Computed values

crystal & symmetry & system & functional & remark & result \\
\hline
bare TiN(100) surface & - & ordered monolayer of the phosphonic acid C4H11O3P (R-PO(OH)2 → RPO3H* + ½ H2, R = butyl) & optB88-vdW on rev-vdW-DF2 geometries & not checked against measurements; a small difference, which magnifies errors & reaction energy per added molecule (on going from 3.20 to 3.74 per nm², negative if favourable) -3.6 eV; reaction energy per added molecule (on going from 3.74 to 4.48 per nm², negative if favourable) -3.7 eV \\
180° ferroelectric domain wall parallel to (100) in the polar orthorhombic (Pca2_1) phase of Hf$_{0.5}$Zr$_{0.5}$O$_{2}$ & - & with the tetragonal pattern kept and the polar layers shifted by half a cell, cations ordered in planes that alternate along a & LDA on r2SCAN+rVV10 geometries & not checked against measurements & wall energy 478.4 mJ/m²; barrier for the whole wall to move one step (with oxygen staying in its cation tetrahedron) 11.5 mJ/m² \\
water-solvated [Au(C$_{2}$H$_{3}$N$_{3}$)(OH)] complex & - & linear, singlet, ligand bound by 1 ring N, protonated at ring N; ligand, in any protonation state: 1,2,4-triazole & ωB97M-V/SMD//B3LYP-D4 with no outer waters & - & intrinsic atomic orbital charge on Au 0.47 e; intrinsic atomic orbital charge on the 1,2,4-triazole ligand 0.23 e; intrinsic atomic orbital charge on the hydroxide ligand -0.70 e; intrinsic atomic orbital charge on the most positive H 0.392 e \\
amorphous SiO$_{2}$ surface bearing 4.1 OH groups per nm² & - & WF6 adsorbed on a full inhibitor layer of (dimethylamino)trimethylsilane (bound by SiMe3(NMe2) + H* → SiC3H9* + C2H7N; 2.8 per nm²), less one molecule per cell,, 1.45 nm² cell, gas at 10 Pa & transition-state theory on r2SCAN+rVV10 & not checked against measurements; one patch of a glass that a learned potential made; the slab has a lower form; with estimated vibrations & log10 of the equilibrium fractional coverage by the intact molecule, ignoring reactions (400 °C) -9.5 \\
vanadium mononitride & P$\bar{6}$m2 & Ru interstitial migration & PBEsol on r2SCAN geometries & not checked against measurements; a lower path may be missing & migration barrier (along [001]) 1.17 eV; upper bound on the migration barrier (in all three dimensions) 1.34 eV; solution energy at the highest saddle (against bulk Ru) 13.36 eV; migration barrier as a true interstitial, never resting on a host atom's site 0.53 eV \\
(001)-cut slab of θ-Al$_{2}$O$_{3}$ (C2/m) with 6 cationic layers and vacuum on both sides & - & indexed on a 11.8 × 2.9 × 5.6 Å cell, 2×1 cell, with 1 × (O added as a peroxide) on each face per 34 Å² cell & r2SCAN on r2SCAN+rVV10 geometries & not checked against measurements & surface energy (mean of both faces, relative to the crystal and free O2 at 0 K) 1.8 J/m2; energy relative to the bulk α (corundum, R-3c) phase and free O2 at 0 K 382.0 meV per cation; energy of the crystal that it was cut from relative to the bulk α (corundum, R-3c) phase 54.6 meV per cation; energy change from the bare film (per O added as a peroxide, taking up O2, negative if favorable) -1.414 eV; magnitude of the difference between its faces' vacuum levels 0.00 eV \\
isolated S⁰–Cu⁰ atom pair & - & lowest electronic state found, head-on collision, by centre-of-mass energy & scalar-relativistic ωB97M-V & not checked against measurements & distance of closest approach (at 1 eV) 1.558 Å; distance of closest approach (at 3 eV) 1.488 Å; distance of closest approach (at 10 eV) 1.339 Å; distance of closest approach (at 30 eV) 1.136 Å; distance of closest approach (at 100 eV) 0.886 Å; distance of closest approach (at 300 eV) 0.687 Å \\
(2×1)-reconstructed Si(100) surface with one Si–OH and one Si–H per dimer, all Si–OH on the same side of the row & - & surface O atom (bonded to H and Si, and to Mo of the adsorbate; donating an H bond to O; level with the adsorbate-free surface's top heavy atom) beside intact adsorbed MoO2Cl2, coverage 0.85 per nm² & r2SCAN+rVV10 & at best metastable, as a reacted form is lower & bond length O-H 0.98 Å; bond length O-Si 1.73 Å; bond length O-Mo (to the adsorbate) 2.26 Å; hydrogen-bond length from H to its acceptor (donated to O) 2.17 Å \\
surface step WOF$_{4}$* + Si* → WOF$_{3}$* + SiF* on the (110) face of tungsten & - & - & RPBE//rev-vdW-DF2 & - & activation barrier from the separately adsorbed reactants 0.53 eV \\
InGaZnO4 & P2/m & interstitial N, Ga and Zn ordered in rows, charge +1, spin 1, about Cs symmetry, nucleus: O with 1 Zn at 2.00 Å and 3 In at 2.14 to 2.17 Å, 2.84 Å from the atom with the most spin, mean of 2 alike & HSE06 & this charge is never the stable one & isotropic ¹⁷O hyperfine coupling a -3.80 MHz; axial ¹⁷O hyperfine coupling b (A∥ = a + 2b) -2.00 MHz; quadrupole coupling eQVzz/h of ¹⁷O 0.92 MHz; field-gradient asymmetry η 0.82; net spin on the atom (in its Voronoi cell) 0.026 electrons; net s spin on the atom (in its PAW sphere) 0.001 electrons \\
cobalt triphosphide & Im$\bar{3}$ & - & rev-vdW-DF2 & not checked against measurements & harmonic free energy of formation at 200 °C (from solid Co and black phosphorus) -0.501 eV/atom; harmonic free energy of formation at 300 °C (from solid Co and black phosphorus) -0.494 eV/atom; harmonic free energy of formation at 400 °C (from solid Co and black phosphorus) -0.486 eV/atom \\
ferroelectric orthorhombic hafnia & - & Lu dopant on a Hf site, net spin 2 μB at charge +1 and 1 μB at charge 0 & r²SCAN & the same atoms are lower as another defect; one charge would lose its carrier to a band; from an extrapolated curve; such values missed their lab check & relaxation energy (charge +1, from the geometry of charge 0) 0.53 eV; Huang Rhys factor (charge +1, from the geometry of charge 0) 16 \\